At the HSE06 on r²SCAN geometries level, an H atom (of a hydroxyl; nearest O at 0.976 and 1.85 Å; its O has In at 2.31 Å (which has 4 O), In at 2.40 Å (6 O), In at 2.46 Å (7 O), In at 2.57 Å (6 O)) at interstitial H (charge -1; as a hydroxyl; nearest metals Zn at 2.3 Å, In at 2.5 Å, In at 2.6 Å, In at 2.7 Å and In at 2.9 Å) in a-InGaZnO₄ cooled at a rate of 270 × 10¹² K/s (remark: such values missed their lab check, which had only other elements; a learned potential made the glass; metals trap two of the electrons, and in HSE06 such forms are almost never as stable as charge +1) shows a ²H quadrupole coupling constant C_Q of 0.265 MHz and a ηQ of 0.02.